First-principles data

At the HSE06 level, Mg2Si5N8 (Cc, monoclinic) shows a lattice thermal conductivity in its best direction at 300 K by the Boltzmann equation in HSE06 of 13.51 W/(m K) and a rise in the lattice thermal conductivity in HSE06 at 300 K with one isotope of each element of 0.9 %. At the HSE06, with r²SCAN's spin-orbit correction level, orthorhombic Sr2Ge (wavelength: 850, thickness: 1500, diameter: 30, bias: 3, gap: HSE06, bands: hse06) shows a calculated band gap in the photodiode of 0.78 eV. According to r2SCAN, Au2PtMgO4 (C2/m, monoclinic) (temperature: 300, grain: 20) has a lattice thermal conductivity in its best direction at 300 K by the Boltzmann equation in r2SCAN of 32.04 W/(m K), a mean lattice thermal conductivity with one isotope of each element at 300 K by the Boltzmann equation in r2SCAN of 24.15 W/(m K), a share of the heat-carrying phonons' scattering that is by four-phonon collisions at 300 K by the Boltzmann equation in r2SCAN of 15.2 %, a free path beyond which half of the heat is carried at 300 K by the Boltzmann equation in r2SCAN of 69.0 nm, a lattice thermal conductivity along a at 300 K by the Boltzmann equation in r2SCAN of 27.42 W/(m K) and a lattice thermal conductivity along b at 300 K by the Boltzmann equation in r2SCAN of 32.04 W/(m K). At the Boltzmann equation in r²SCAN level, Y2SnSe (I41/amd) (remark: without scattering by electrons; metallic, and in good metals electrons carry most of the heat; the lattice part leaves out scattering by electrons, so may be too high) shows a ratio of the best direction's lattice thermal conductivity to the worst's at 300 K by the Boltzmann equation in r2SCAN of 1.62, a lattice thermal conductivity in its worst direction at 300 K by the Boltzmann equation in r2SCAN of 8.28 W/(m K) and a mean lattice thermal conductivity in r2SCAN at 300 K of 11.69 W/(m K). According to r²SCAN+U, CoLi4F7 (F-43m, cubic) has a largest atomic moment of 3.19 μB, a magnetisation of 0.00 T and a lead of parallel spins over the best other order of -2 meV per magnetic atom. According to r²SCAN+rVV10, TaLaNaKO5 (P4/nmm, tetragonal) has an energy of formation of -3.0 eV/atom. At the DD-r²SCANH with spin-orbit coupling level, cubic Hf3N4 shows a calculated band gap of 1.8 eV. In the lab, it shows a band gap of 1.8 eV (cubic Th3P4 type, nearly direct; spectroscopy combined with theory, soft X-ray spectroscopy). According to r2SCAN, Zn4Hf (Imma, orthorhombic) has a bulk modulus of 107 GPa. According to r2SCAN, GaI3O9 (P6_3, hexagonal) has a static permittivity of 8. At the HSE06 level, LiGeSbTe3 (P3m1, trigonal) shows a calculated least direct gap of 1.19 eV. According to r2SCAN, ScIrAl (Pnma) (no spin) has an energy of formation of -1.0 eV/atom. According to r²SCAN, without spin-orbit coupling, over all directions, TaZrO4 (C2/m, monoclinic) has a mean electron mass of 1.17 m_e.